First-principles data

- Mn2CoPtNi2Al2 [P-4m2], Cd_Mn, site fraction 1/8: vdW-DF2 density of electronic states g(E) within roughly 0.4 eV on either side of the Fermi level 0.565 states/eV per atom, spin polarization ratio near the Fermi energy 0.58 %, net μ_spin per cell 28.61 μ_B, maximum spin magnetic moment on a single atom 3.092 μ_B